DFT results

Task: estimate the LDA result for K2Sn2PSb (P3m1).
Answer: calculated minimum direct band gap 0.339 eV

Q: What does HSE06 give for half-Heusler LiZnAs (F-43m) (-1% uniaxial strain along [110])?
A: The calculated minimum direct band gap is 1.607 eV.
When unstrained LiZnAs (F-43m) is measured, the band gap is 1.51 eV.

Q: What does MN15-L give for Cd2Sc3InO8 (R-3m) ((0001) in-plane biaxial strain of -3.6%, no out-of-plane cell relaxation)?
A: The calculated minimum direct band gap is 3.342 eV.

Task: estimate the LC-ωPBE result for Pb3SeTe2 (Immm) (+2% biaxial strain in the (001) plane).
Answer: calculated minimum direct band gap 4.412 eV

Task: estimate the DD-RSH-CAM result for NaRhSe2 (R-3m).
Answer: calculated minimum direct band gap 1.942 eV

Q: What does rev-vdW-DF2 give for boron monosulfide (P-3m1)?
A: The calculated minimum direct band gap is 3.197 eV.

Task: estimate the HISS+SOC result for BSbO4 (F-43m).
Answer: calculated minimum direct band gap 5.440 eV

Q: What does M11-L give for La6MoO12 (R-3) (under an applied pressure of 6 GPa)?
A: The calculated minimum direct band gap is 2.700 eV.